First-principles data

Task: estimate the r2SCAN+rVV10 result for Al2 Ba1 S6 Sn1 (C2/c, no. 15).
Answer: field gradient Vzz (Ba) 7.49 ×10²¹ V/m², field gradient's asymmetry (Ba) 0.02, quadrupole coupling size (Ba) 42.8 MHz, highest NQR line (Ba) 21.4 MHz, field gradient Vzz (Al) 0.58 ×10²¹ V/m² and field gradient's asymmetry (Al) 0.61

Task: estimate the DFT-r2SCAN result for BaPd2Sn2 (P21/m).
Answer: field gradient Vzz (Ba) 1.43 ×10²¹ V/m², field gradient's asymmetry (Ba) 0.50, quadrupole coupling size (Ba) 8.17 MHz and highest NQR line (Ba) 4.25 MHz

Task: estimate the r2SCAN+rVV10 result for Ba1 Br6 Tl1 Y1 (P-31c, no. 163).
Answer: field gradient Vzz (Y) 0.37 ×10²¹ V/m², field gradient's asymmetry (Y) 0.00, field gradient Vzz (Br) 8.57 ×10²¹ V/m², field gradient's asymmetry (Br) 0.96, quadrupole coupling size (Br) 63.9 MHz and highest NQR line (Br) 36.6 MHz

Q: What does DFT-r2SCAN give for Pa(BH4)3 (Fm-3c)?
A: The field gradient Vzz (B) is -0.28 ×10²¹ V/m², the field gradient's asymmetry (B) is 0.28, the quadrupole coupling size (B) is 0.274 MHz, the highest NQR line (B) is 0.139 MHz, the field gradient Vzz (H) is 1.71 ×10²¹ V/m² and the field gradient's asymmetry (H) is 0.22.

Q: What does r2SCAN+U give for Fe1 Li1 O14 P4 V1 (P1, no. 1)?
A: The field gradient Vzz (V) is 6.88 ×10²¹ V/m², the field gradient's asymmetry (V) is 0.41, the quadrupole coupling size (V) is 8.66 MHz and the highest NQR line (V) is 1.82 MHz.

Q: What does DFT-r2SCAN give for Ca5MgCu4 (C2/m)?
A: The field gradient Vzz (Mg) is 1.96 ×10²¹ V/m², the field gradient's asymmetry (Mg) is 0.56, the quadrupole coupling size (Mg) is 9.43 MHz and the highest NQR line (Mg) is 2.69 MHz.

Q: What does DFT-r2SCAN give for Ag2 Ba1 In2 (I4/mmm, no. 139)?
A: The field gradient Vzz (Ba) is -1.06 ×10²¹ V/m², the field gradient's asymmetry (Ba) is 0.00, the quadrupole coupling size (Ba) is 6.03 MHz, the highest NQR line (Ba) is 3.02 MHz, the field gradient Vzz (Ag) is 7.25 ×10²¹ V/m² and the field gradient's asymmetry (Ag) is 0.00.

Task: estimate the DFT-r2SCAN result for F6 Ge1 Pd1 (P-31c, no. 163).
Answer: field gradient Vzz (Ge) -0.39 ×10²¹ V/m², field gradient's asymmetry (Ge) 0.00, quadrupole coupling size (Ge) 1.87 MHz, highest NQR line (Ge) 0.312 MHz, field gradient Vzz (F) 15.9 ×10²¹ V/m² and field gradient's asymmetry (F) 0.31